a (111)-oriented Cs$_2$P$_3$ surface in Fmmm, No. 69 was studied in r2SCAN+rVV10, where its E$_{surf}$ equals 0.22 J/m2.
The (116) surface of PrNi2Ge2 in I4/mmm (no spin) was studied in DFT-r2SCAN, where its E$_{surf}$ equals 1.32 J/m2.